- Cu(hfac)(cod) adsorbed on Al-terminated θ-CuAl2(001) precovered with 15.9 Al per nm², 1.83 nm² cell, cod: 1,5-cyclooctadiene, hfac: hexafluoroacetylacetonate: optB88-vdW//rev-vdW-DF2 (remark: the same calculation in rev-vdW-DF2 missed its lab check on clean surfaces; the surface itself rearranges) binding energy to the surface (negative if bound) -3.26 eV
- complex of one oxygen vacancy and 2 hydrogen atoms near the a-HfO2/a-InGa3Zn2O8 interface, 0.7 angstroms inside the InGa3Zn2O8 (amorphous) from interface 1: HSE06 hybrid DFT (remark: one site in one model) total spin magnetic moment (q = 0) 0.00 Bohr magnetons
- Hf [#194], vacancy-mediated migration of Au, on the Hf sublattice, in a pair with one Hf vacancy: r2SCAN meta-GGA (remark: this method missed its lab check on differences between solutes) intrinsic diffusion activation energy (equilibrium vacancies) 3.20 eV, diffusion activation energy at constant vacancy concentration 0.68 eV
- grain boundary diffusion of W along the Σ7 (321)[-111] symmetric tilt boundary in fcc Rh: r2SCAN meta-GGA (remark: this method missed its lab check) segregation energy, E_seg, with respect to the most stable bulk site in Rh (negative for attraction) -0.03 eV
- antipolar Pbca-Hf0.5Zr0.5O2 with 6.25% of the host cations replaced by tin, in-plane lattice fixed to the polar phase's (001) plane at +2% biaxial strain, most stable orientation of this phase, one Hf15Zr15Sn2O64 special quasirandom structure: r2SCAN+rVV10 effective coordination number of O 3.4, average bond length of O 2.153 Å
- intact Si–O bond close to the SiO2/polar-face GaN interface, 1.3 Å into the amorphous SiO2 from interface 1, the Ga face, (0001), of GaN against SiO2, total charge 0, reaction: Si-O + NH3 → Si-NH2 + H-O: HSE06 hybrid DFT (remark: one path at one site in one model; not checked against measurements) E_TS relative to neutral site + NH3(g) 2.07 eV, energy of the final state with respect to the neutral site plus free NH3 -0.99 eV
- aqueous cleavage of the Sn-O bond of Sn(CH3)(OH)2-OSn(OH)2CH3 (a cluster model of a tin-oxo resist) by acetic acid, 3 extra explicit H2O, [etchant] = 1 M, incoming ligand coordinates to the metal first: LC-ωPBE-D3(BJ)/SMD//B3LYP-D4 (remark: this method missed its lab check; rough, as its top isn't a saddle; the metal has fewer neighbors than in many solids, so may react far more easily than its film; the metal may hold too few waters; ωB97M-V's barriers on metals are below measured ones; forms with a further bridge, which can be much lower, were left out) effective activation Gibbs energy at 25 °C (maximum rise above the lowest preceding minimum, reactants included) 34.6 kJ mol⁻¹, log10 of the Eyring rate constant per bond (s⁻¹) at 25 °C and 1 M etchant 6.7
- zero-bias MIM junction of FE HfO2(111) (Pca2_1) with Ru(0001) on both sides, 6 cation planes thick, hcp Ru strained to fit the film, abrupt single-domain model, polarization counted from cubic fluorite, with 1 O added for each outermost cation at its top interface, polarized toward the top interface: r2SCAN+rVV10 (remark: not checked against measurements) out-of-plane electric field E_z inside the film (negative if antiparallel to P) 5.9 MV/cm
- a single Co adatom on Ru(0001) with Zr in a quarter of its top layer: r2SCAN+rVV10 (remark: the added element's arrangement is assumed) shortest interatomic distance to Ru at the equilibrium adsorption site (lowest in energy) 2.41 Å, adsorption height at the most stable site, measured from the clean surface's topmost atom 1.35 Å, Bader charge in the most favourable adsorption site -0.01 e, absolute Hirshfeld spin moment of the adatom at its most stable site 2.26 Bohr magnetons
- fluorinated wurtzite ZnO(10-10) (F coverage 11.9 nm⁻²), N atom (bonded to 2 C and Si, and to Zn of the surface) of intact adsorbed SiMe2(NMe2)2, adsorbed at an areal density of 0.75/nm²: r2SCAN on r2SCAN+rVV10 geometries (remark: the surface is metastable, as it has a lower form; a bond of the surface opens) initial-state Bader charge of N (no core hole) -1.49 e, final-state partial charge on N from Bader analysis, including the charge of the core hole -1.31 e, screening electrons gained by the adsorbate with the core hole (Bader count, which overstates charge transfer) 0.14
- gaseous [CuH]2, name: copper monohydride dimer: binary-encounter-Bethe (BEB) theory on G0W0 levels//ωB97X-D3(BJ) (remark: not checked against measurements) ionization rate constant K_iz for Maxwellian electrons at T_e = 2 eV 4.6e-16 m³/s, ionization rate constant K_iz for Maxwellian electrons at T_e = 3 eV 2.9e-15 m³/s, ionization rate constant K_iz for Maxwellian electrons at T_e = 5 eV 1.5e-14 m³/s, ionization rate constant K_iz for Maxwellian electrons at T_e = 10 eV 6.4e-14 m³/s
- amorphous In-Ga-Zn oxide (In:Ga:Zn = 10:1:1), In atom (bonded to 5 O at 2.08 to 2.15 Å), defect-free, quenched sample 5: r2SCAN meta-GGA (remark: such values missed their lab check, which had only other elements; a learned potential made the glass) ¹¹⁵In quadrupolar coupling constant C_Q 157 MHz, η_Q 0.53
- Pd2Al3 [P-3m1], free-standing 1.03 nm thick (0001) film, 10 atomic layers, both faces Al-terminated and cut 1.02 Å above the next Pd layer, 300 K, current along [11-20]: PBEsol on rescaled r2SCAN geometries (remark: not checked against measurements) ballistic Landauer conductance per unit width at μ − E_F = -0.2 eV 7.87 G₀/nm, ballistic Landauer conductance per unit width at μ − E_F = -0.1 eV 6.93 G₀/nm, ballistic Landauer conductance per unit width at μ − E_F = +0.1 eV 6.99 G₀/nm, ballistic Landauer conductance per unit width at μ − E_F = +0.2 eV 7.01 G₀/nm
- GeO2 in the amorphous state, reaction Ge-O + CH3OH → Ge-OCH3 + H-O of one molecule with one Ge-O bond, transition state for attack on a representative 1.76 Å Ge–O bond, attacked Ge coordinated by 4 O, leaving O by 2 Ge at 126° to that bond: r2SCAN+rVV10 (remark: a learned potential made the glass; the attacked bond doesn't fully break) attacked-Ge Bader charge 2.50 e, Bader charge q(O) of the leaving atom -1.24 e, Bader effective charge of the O atom originating from the molecule -1.21 e, AIM charge on the hydrogen atom being transferred 0.64 e
- the aqueous equilibrium [VO(H2O)5]²⁺ + HPO4²⁻ ⇌ [VO(HPO4)(H2O)4] + H2O, ligand, in any protonation state: phosphate: r2SCAN-D4/SMD//B3LYP-D4 with 12 explicit outer waters (remark: the same calculation in ωB97M-V/SMD missed its lab check; the method's mean absolute error on like measurements is 2.9 log units; a structure keeps a stray imaginary mode) log10 K_assoc at T = 25 °C 7.2
- bare m-HfO2(001) surface, etch step SOCl2(g) → Cl (on 2 Hf) + SOCl (on 2 Hf and 1 O), with the surface's Hf-O parted (SOCl2 breaking its S-Cl bond), A = 1.06 nm² per surface cell: ωB97M-V//r2SCAN+rVV10 (remark: not checked against measurements; the surface is metastable, as it has a lower form) binding energy of the reactant on the surface before reaction (negative if bound) -1.46 eV, reaction energy relative to the separated reactants -3.50 eV
- β-Ga2O3, C_O defect, O site of threefold coordination with two tetrahedrally coordinated Ga neighbors, -1 charge state, 1 unpaired e⁻, without free-carrier scattering, defect density 1×10^20 cm^-3: HSE06 (partly with r2SCAN force constants) + T-matrix and Boltzmann transport (remark: the same calculation in r2SCAN missed its lab check on dopants that give free carriers; leaves out scattering by the defect's spin or reorientation) mean phonon-defect scattering rate τ⁻¹ at 1.5 THz from the mass perturbation V_M alone 0.0011 ns⁻¹, mean phonon-defect scattering rate τ⁻¹ at 2 THz from the mass perturbation V_M alone 0.0041 ns⁻¹, mean phonon-defect scattering rate τ⁻¹ at 3 THz from the mass perturbation V_M alone 0.016 ns⁻¹, mean phonon-defect scattering rate τ⁻¹ at 4 THz from the mass perturbation V_M alone 0.060 ns⁻¹, mean phonon-defect scattering rate τ⁻¹ at 6 THz from the mass perturbation V_M alone 0.91 ns⁻¹
- O interstitial near the interfaces of a HfO2/SiO2/Si(110) gate stack, 0.4 Å on the Si side of interface 1, the top Si(110) face under SiO2, coordinated by 2 Si at charge 0 and by 2 Si at charge -2: r2SCAN meta-GGA (remark: one site in one model; one charge is only metastable; its depth differs with its charge; the same calculation in HSE06 missed its lab check) 0/-2 CTL with respect to the VBM of Si 1.58 eV
- Mn interstitial in carbon-doped oxide (SiCOH) with CH3:Si = 2:3, net charge +1, mean of the cells: r2SCAN meta-GGA (remark: the glass is a bond-switching model) atoms-in-molecules charge of Mn at the migration TS 0.93 e, M_tot (migration transition state) 5.5 Bohr magnetons, d_NN(Mn) at the migration transition state 2.19 Å, saddle-point strain energy of the amorphous network during migration 0.81 eV
- In-Ga-Zn oxide (amorphous, 1:4:1 metal atomic ratio), Ga atom (bonded to 4 O; 2.82 Å from the defect) at an O vacancy holding one H (charge +1; as H on metal; the missing O was bonded to 1 In, 2 Ga and 1 Zn; nearest metals Ga at 1.8 Å, In at 2.3 Å, Ga at 2.8 Å, Zn at 2.9 Å and Zn at 3.2 Å): r2SCAN meta-GGA (remark: not checked against measurements; a learned potential made the glass; without the cell's charged background, about 0.2 eV higher per unit of positive charge; with the core hole its sign may differ) Ga 1s BE shift (initial state only) vs. mean Ga BE of the defect-free film 0.48 eV, defect-induced initial-state shift in the Ga 1s binding energy of the same atom 0.29 eV
- non-crystalline Ga-Zn oxide of metal composition Ga:Zn = 1:5, O atom (bonded to 1 Ga and 3 Zn; 2.75 Å from the defect) at an O vacancy (charge 0; the missing O was bonded to 1 Ga and 2 Zn; nearest metals Ga at 1.5 Å, Zn at 1.5 Å, Zn at 2.2 Å, Zn at 3.2 Å and Zn at 3.6 Å): HSE06 on r2SCAN geometries (remark: such values missed their lab check; a learned potential made the glass) ¹⁷O QCC (C_Q) 2.35 MHz
- gaseous W(C2Me2)(CO)5, name: (2-butyne)pentacarbonyltungsten: PBE0-D3(BJ)//ωB97X-D3(BJ) (remark: not checked against measurements) vertical ionization potential 7.37 eV, ionization energy (adiabatic) 7.14 eV, electron affinity (adiabatic, anion in loosely held pieces) 1.00 eV, vertical detachment energy of the anion (weakly bound fragments) 2.03 eV
- H-decorated O vacancy near the SiO2/Si(001) interface in model 3, distance from interface 1 into the Si: 0.3 Å: HISS (remark: one site in one model; a metastable level in HSE06; the same calculation in HSE06 missed its lab check) +1/0 CTL with respect to the VBM of Si 0.94 eV, 0/-1 CTL with respect to the VBM of Si 1.12 eV
- oxygen-modified monolayer MoS2 with 8.6 O per nm², recoil ejection of SO from the surface, outward momentum normal to the surface imparted to the entire SO moiety, attached via 2 S–O bonds with its S lying 3.25 Å beneath the topmost atom, 1.40 nm² simulation cell, 0 K: r2SCAN molecular dynamics (remark: not checked against measurements) estimated outward kinetic energy of the ejected SO2 after a recoil of 4.021 eV 0.99 eV, estimated outward kinetic energy of the ejected SO2 after a recoil of 6.702 eV 3.43 eV